Computed values

We ran r2SCAN+SOC + Boltzmann transport on cubic Laves phase Al₂Lu (remark: the same calculation in r2SCAN missed its lab check) and found that its phonon-limited electrical resistivity at 295 K is 20.9 uOhm cm, its phonon-limited electrical resistivity at 373 K is 26.9 uOhm cm and its phonon-limited electrical resistivity at 673 K is 47.8 uOhm cm.

When ordered PtCd₀.₅Zn₀.₅ [P4/mmm] is calculated with RPBE + Boltzmann transport with electron-phonon scattering (remark: the same calculation in r2SCAN missed its lab check), the a-axis phonon-limited resistivity at 295 K is 4.70 uOhm cm, the phonon-limited electrical resistivity along c at 295 K is 3.17 uOhm cm, the phonon-limited ρ (295 K, from direction-averaged σ) is 4.05 uOhm cm and the electron mean free path at 295 K, ρλ/ρph is 29.7 nm.

When L12 PdCu3 [Pm-3m] is calculated with RPBE + Boltzmann transport (remark: the same calculation in r2SCAN missed its lab check), the phonon-limited electrical resistivity at 295 K is 3.27 uOhm cm, the phonon-limited electrical resistivity at 373 K is 4.12 uOhm cm and the phonon-limited electrical resistivity at 673 K is 7.07 uOhm cm.

When Ni₂ZnGe [Fm-3m] is calculated with RPBE + Boltzmann transport (remark: the same calculation in r2SCAN missed its lab check; the mean free path is too short for Boltzmann transport to be reliable), the phonon-limited electrical resistivity at 295 K is 31.2 uOhm cm, the phonon-limited electrical resistivity at 373 K is 39.4 uOhm cm and the phonon-limited electrical resistivity at 673 K is 67.5 uOhm cm.

When NiAs-type lanthanum monoiodide is calculated with RPBE + Boltzmann transport with electron-phonon scattering (remark: the same calculation in r2SCAN missed its lab check; the structure isn't fully relaxed; without dispersion, so weakly bound layers or chains may lie too far apart), the a-axis phonon-limited resistivity at 295 K is 28.9 uOhm cm, the phonon-limited electrical resistivity along c at 295 K is 131 uOhm cm, the phonon-limited ρ (295 K, from direction-averaged σ) is 39.0 uOhm cm and the electron mean free path at 295 K, ρλ/ρph is 7.85 nm.

When L12 LuGa₃ is calculated with r2SCAN+SOC + Boltzmann transport (remark: the same calculation in r2SCAN missed its lab check), the phonon-limited electrical resistivity at 295 K is 12.9 uOhm cm, the phonon-limited electrical resistivity at 373 K is 16.3 uOhm cm and the phonon-limited electrical resistivity at 673 K is 28.6 uOhm cm.

We ran r2SCAN + Boltzmann transport on MgCu₂ [Fd-3m] (remark: this method missed its lab check) and found that its phonon-limited electrical resistivity at 295 K is 4.48 uOhm cm, its phonon-limited electrical resistivity at 373 K is 5.81 uOhm cm and its phonon-limited electrical resistivity at 673 K is 11.0 uOhm cm.

When Al4Ca [I4/mmm] is calculated with PBEsol + Boltzmann transport (remark: the same calculation in r2SCAN missed its lab check), the a-axis phonon-limited resistivity at 295 K is 18.2 uOhm cm, the phonon-limited electrical resistivity along c at 295 K is 38.6 uOhm cm and the ρph,avg at 295 K (average over directions) is 22.1 uOhm cm.

When B33 HfNi (axes a < c < b) is calculated with r2SCAN + Boltzmann transport with electron-phonon scattering (remark: this method missed its lab check; the phonons aren't converged), the a-axis phonon-limited resistivity at 295 K is 21.3 uOhm cm, the electron-phonon resistivity at 295 K along [010] is 29.7 uOhm cm, the phonon-limited electrical resistivity along c at 295 K is 28.6 uOhm cm, the phonon-limited ρ (295 K, from direction-averaged σ) is 25.9 uOhm cm and the electron mean free path at 295 K, ρλ/ρph is 5.52 nm.

When TaPd₂ [Immm] (axes a < b < c) is calculated with PBEsol + Boltzmann transport with electron-phonon scattering (remark: the same calculation in r2SCAN missed its lab check), the a-axis phonon-limited resistivity at 295 K is 11.0 uOhm cm, the electron-phonon resistivity at 295 K along [010] is 10.6 uOhm cm, the phonon-limited electrical resistivity along c at 295 K is 26.9 uOhm cm, the phonon-limited ρ (295 K, from direction-averaged σ) is 13.5 uOhm cm and the electron mean free path at 295 K, ρλ/ρph is 6.90 nm.

When HfRh₃ [Pm-3m] is calculated with PBEsol + Boltzmann transport with electron-phonon scattering (remark: the same calculation in r2SCAN missed its lab check), the phonon-limited electrical resistivity at 295 K is 11.1 uOhm cm and the electron mean free path at 295 K, ρλ/ρph is 6.40 nm.

We ran RPBE + Boltzmann transport with electron-phonon scattering on Cu2HfIn [Fm-3m] (remark: the same calculation in r2SCAN missed its lab check) and found that its phonon-limited electrical resistivity at 295 K is 13.7 uOhm cm and its electron mean free path at 295 K, ρλ/ρph is 9.38 nm.